First-principles data

Q: What does HSE06 give for In2Ti2O7 (Fd-3m)?
A: The computed band gap Eg is 2.06 eV.

Task: estimate the DD-RSH-CAM with spin-orbit coupling result for BaK2O2 (P-3m1, no. 164).
Answer: computed band gap Eg 5.30 eV

Task: estimate the DD-RSH-CAM with spin-orbit coupling result for Zn2HgSe3 (Cc, no. 9).
Answer: computed band gap Eg 1.75 eV

Q: What does HSE06 give for SrSbBr (P21/m) (remark: without spin-orbit coupling)?
A: The computed band gap Eg is 0.00 eV.

Q: What does HSE06 give for MgAg2SiSe4 (I-42m, no. 121)?
A: The computed band gap Eg is 1.83 eV.

Task: estimate the HSE06 result for VGa2O4 (Imma, no. 74).
Answer: computed band gap Eg 0.47 eV

Q: What does QSGW give for gallium(III) telluride (Cc, no. 9)?
A: The computed band gap Eg is 1.84 eV.
As measured, Ga2Te3 (sphalerite type, F-43m) has a band gap of 1.1 eV.

Task: estimate the DD-r2SCANH with spin-orbit coupling result for Zn2SrAs2 (P-3m1, no. 164).
Answer: computed band gap Eg 1.09 eV

Task: estimate the HSEsol result for ordered Mg0.5Hg0.5Se (I-42d, no. 122).
Answer: computed band gap Eg 1.62 eV

Q: What does HSE06 give for MgZrN2 (I41/amd)?
A: The computed band gap Eg is 1.61 eV.

Task: estimate the HSE06 result for Al2Ag2TeS3 (C2, no. 5).
Answer: computed band gap Eg 2.60 eV

Q: What does HSE06 give for ZnSr2SbP (Cmc21, no. 36)?
A: The computed band gap Eg is 0.67 eV.

Q: What does HSE06 give for PdNaF3 (Pnma, no. 62)?
A: The computed band gap Eg is 3.84 eV.

Q: What does r2SCAN give for Rh3Zr2Ca (P4/mmm, no. 123)?
A: The computed band gap Eg is 0.00 eV.

Task: estimate the r2SCAN result for SnScTh (P63/mmc, no. 194).
Answer: computed band gap Eg 0.00 eV

Q: What does HSE06 give for Ca9Ge3O2 (P-3m1, no. 164)?
A: The computed band gap Eg is 0.69 eV.

Q: What does HSE06 give for GdGaO3 (Pnma)?
A: The computed band gap Eg is 5.72 eV.

Q: What does HSE06 give for AlInAg2O4 (P-3m1, no. 164)?
A: The computed band gap Eg is 2.08 eV.

Task: estimate the HSE06 result for ReLa2O5 (I4/m, no. 87).
Answer: computed band gap Eg 2.13 eV

Q: What does HSE06 give for Mo2Ca3O9 (C2/c, no. 15)?
A: The computed band gap Eg is 4.02 eV.

Q: What does r2SCANh give for YAsTe (Pnma, no. 62)?
A: The computed band gap Eg is 0.66 eV.

Q: What does r2SCAN give for FeRhS4 (P21/c)?
A: The computed band gap Eg is 0.00 eV.

Q: What does HSE06 give for arsenopyrite-type RhP2 (P21/c)?
A: The computed band gap Eg is 0.81 eV.
When it is measured, the optical gap is 1.0 eV (powder, 298 K, approximate, diffuse reflectance).

Task: estimate the HSE06 result for WMgSrBaO6 (F-43m, no. 216).
Answer: computed band gap Eg 4.34 eV